{"compound": "amorphous InGaZnO4 of low density (5.53 g/cm³)", "system": "O atom (bonded to 1 In, 1 Ga and 2 Zn; 2.67 Å from the defect) at an O vacancy holding one H (charge +1; as H on metal; the missing O was bonded to 3 In and 1 Zn; nearest metals In at 1.8 Å, In at 2.5 Å, In at 2.8 Å, In at 2.9 Å and Zn at 3.0 Å)", "method": "r2SCAN", "remark": "such values missed their lab check; a learned potential made the glass", "¹⁷O QCC (C_Q) [MHz]": 3.52, "quadrupolar asymmetry parameter η_Q": 0.57}
{"compound": "amorphous In-Ga-Zn-O (In:Ga:Zn = 2:1:2)", "system": "O atom (bonded to 1 In, 1 Ga and 2 Zn at 1.87 to 2.26 Å), defect-free, melt-quenched sample 4", "method": "r2SCAN with semicore states", "remark": "such values missed their lab check; a learned potential made the glass", "¹⁷O QCC (C_Q) [MHz]": 2.17}
{"compound": "amorphous In-Ga-Zn-O (In:Ga:Zn = 4:2:3)", "system": "O atom (neighbours Zn at 1.89 Å (which has 4 O), Zn at 1.96 Å (4 O), In at 2.05 Å (4 O), In at 2.62 Å (6 O); 1.84 Å from the defect) at an O vacancy (charge +2; the missing O was bonded to 2 In, 1 Ga and 1 Zn; nearest metals Zn at 2.0 Å, In at 2.2 Å, Ga at 2.3 Å, In at 2.6 Å and Zn at 3.1 Å)", "method": "r2SCAN", "remark": "such values missed their lab check; a learned potential made the glass", "¹⁷O QCC (C_Q) [MHz]": 3.11, "quadrupolar asymmetry parameter η_Q": 0.64}
{"compound": "amorphous In-Zn oxide (In:Zn = 1:2)", "system": "O atom (bonded to 3 In and 1 Zn; to 2 In and 2 Zn without the defect; 3.84 Å from the defect) at an O vacancy holding one H (charge +1; as H on metal; the missing O was bonded to 1 In and 3 Zn; nearest metals Zn at 1.6 Å, Zn at 2.3 Å, In at 2.3 Å, Zn at 2.9 Å and Zn at 3.6 Å)", "method": "LAK on r2SCAN geometries", "remark": "such values missed their lab check; a learned potential made the glass; includes a lasting rearrangement of the glass", "¹⁷O QCC (C_Q) [MHz]": 2.10}
{"compound": "amorphous In-Ga-Zn-O (In:Ga:Zn = 1:2:1)", "system": "O atom (bonded to 1 In and 3 Ga; 3.61 Å from the defect) at interstitial H (charge +1; as a hydroxyl; nearest metals Ga at 2.5 Å, In at 2.7 Å, Zn at 2.7 Å, In at 2.9 Å and Ga at 2.9 Å)", "method": "HSE06 on r2SCAN geometries", "remark": "such values missed their lab check; a learned potential made the glass", "¹⁷O QCC (C_Q) [MHz]": -3.28}
{"compound": "amorphous In-Zn oxide (In:Zn = 1:5)", "system": "O atom (bonded to 1 In and 3 Zn at 2.01 to 2.12 Å), defect-free, quenched sample 2", "method": "HSE06 on r2SCAN geometries", "remark": "such values missed their lab check; a learned potential made the glass; the sign means little, as η is near 1", "¹⁷O QCC (C_Q) [MHz]": 2.94}
{"compound": "amorphous indium zinc oxide with an atomic In:Zn ratio of 1:3", "system": "O atom (bonded to 4 Zn; 3.50 Å from the defect) at an O vacancy (charge 0; the missing O was bonded to 1 In and 3 Zn; nearest metals Zn at 1.6 Å, Zn at 1.8 Å, In at 1.9 Å, Zn at 3.1 Å and Zn at 3.2 Å)", "method": "r2SCAN", "remark": "such values missed their lab check; a learned potential made the glass; it may ionize in a larger cell; the sign means little, as η is near 1", "¹⁷O QCC (C_Q) [MHz]": 1.89, "quadrupolar asymmetry parameter η_Q": 0.99}
{"compound": "amorphous In-Ga-Zn oxide (In:Ga:Zn = 1:3:2)", "system": "O atom (bonded to 2 In, 1 Ga and 1 Zn; to 1 In, 1 Ga and 1 Zn without the defect; 2.40 Å from the defect) at an O vacancy (charge 0; the missing O was bonded to 1 In and 3 Ga; nearest metals Ga at 1.4 Å, Ga at 1.5 Å, Ga at 2.4 Å, In at 2.4 Å and Ga at 3.2 Å)", "method": "HSE06 on r2SCAN geometries", "remark": "such values missed their lab check; a learned potential made the glass", "¹⁷O QCC (C_Q) [MHz]": 1.02}